We ran PBEsol on the (001) surface of RuPd2NiGe2 in P42/nmc (6.4 Å film) (remark: doubtful) and found that its electronic density of states near the Fermi level (within about 0.2 eV) is 1.255 states/eV per atom.
We ran PBEsol on a (101)-oriented Ba5CaMg4 surface in P4/mmm (4.2-Å-thick slab) and found that its electronic density of states near the Fermi level (within about 0.2 eV) is 1.967 states/eV per atom.
When a (100)-oriented Fe3Pt4Ni2 surface in C2/m (3.9-Å-thick slab) is calculated with HSE06 (remark: doubtful: the cells may be in different spin or electronic states, so their differences needn't come from the stated change), the electronic density of states near the Fermi level (within about 0.2 eV) is 0.266 states/eV per atom and the spin polarization near the Fermi level is -29.50 %.
When a (010)-oriented V5Ru6Zn surface in Cmmm (12.6-Å-thick slab) is calculated with r2SCAN, the electronic density of states near the Fermi level (within about 0.2 eV) is 0.814 states/eV per atom.
We ran r2SCAN-L on TiTaNb in I4mm and found that its electronic density of states near the Fermi level (within about 0.2 eV) is 1.856 states/eV per atom and its mean magnitude of the group velocity on the Fermi surface is 3.076 10⁵ m/s.
We ran rev-vdW-DF2 on a (10-10)-oriented Mg2Rh surface in P-62m (12.9-Å-thick slab) and found that its electronic density of states near the Fermi level (within about 0.2 eV) is 0.345 states/eV per atom.
We ran HSE06 on a nanosheet of CrMn3Te8 in R-3m (1L) and found that its electronic density of states near the Fermi level (within about 0.2 eV) is 0.243 states/eV per atom, its spin polarization near the Fermi level is 57.58 % and its maximum local spin moment is 3.925 μ_B.
We ran HSE06 on Ca3MgIn in Cmcm and found that its electronic density of states near the Fermi level (within about 0.2 eV) is 0.410 states/eV per atom.